compound	space group	case	method	remark	result
CuAl3	R-3m	(11-20) slab, 4.3 Å film	PBEsol	-	DOS near EF (about ±0.2 eV) 0.419 states/eV per atom
FeAl (iron monoaluminide)	Pm-3m	(110) slab, 6.1 Å film	PBE	-	DOS near EF (about ±0.2 eV) 1.257 states/eV per atom; DOS spin polarization near EF -69.98 %; largest on-site spin moment 1.937 μ_B
NbCo2Al	P4/mmm	(110) slab, 7.8 Å film	PBEsol	-	DOS near EF (about ±0.2 eV) 1.068 states/eV per atom
NiO (nickel oxide)	Fm-3m	(110) slab, 4.3 Å film	LDA	doubtful	DOS near EF (about ±0.2 eV) 0.600 states/eV per atom
MgSc2Ga2	P4/mbm	(100) surface, 3.6 Å film	LDA	-	DOS near EF (about ±0.2 eV) 1.227 states/eV per atom
CoNiAl2	P4/mmm	(110) slab, 8.0 Å film	r²SCAN	doubtful	DOS near EF (about ±0.2 eV) 0.608 states/eV per atom
WSi2 (tungsten disilicide)	-	slab cut parallel to the (001) plane, about 12 Å thick, with Ge for the outermost Si	PBEsol	-	DOS near EF (about ±0.2 eV) 0.623 states/eV per atom
SrPd2As2	I4/mmm	(100) surface, 6.7 Å film	PBE+rVV10L	-	DOS near EF (about ±0.2 eV) 0.487 states/eV per atom
MoCo2B4	Immm	(100) slab, 6.0 Å film	LDA	-	DOS near EF (about ±0.2 eV) 0.479 states/eV per atom
FePt (iron platinum)	-	slab cut parallel to the (110) plane, about 11 Å thick ({100} on the underlying cubic axes), with Mn for the outermost Fe	PBEsol	-	DOS near EF (about ±0.2 eV) 0.818 states/eV per atom; largest on-site spin moment 3.865 μ_B
Ga2AsI	Cm	sheet, 2 layers	r²SCAN	-	DOS near EF (about ±0.2 eV) 0.118 states/eV per atom
CaCo2P2	I4/mmm	(100) surface, 5.7 Å film	PBEsol	-	DOS near EF (about ±0.2 eV) 0.518 states/eV per atom; largest on-site spin moment 0.000 μ_B
HfZr	P-6m2	(11-20) surface, 4.8 Å film	r²SCAN	-	DOS near EF (about ±0.2 eV) 1.002 states/eV per atom
BaTl2	P63/mmc	(10-11) slab, 8.0 Å film	LDA	-	DOS near EF (about ±0.2 eV) 0.760 states/eV per atom
Pt2AgCu3	Amm2	(010) slab, 3.7 Å film	r²SCAN	doubtful	DOS near EF (about ±0.2 eV) 0.527 states/eV per atom
ZrTaN2	P-3m1	(10-10) slab, 10.4 Å film	PBE	-	DOS near EF (about ±0.2 eV) 0.466 states/eV per atom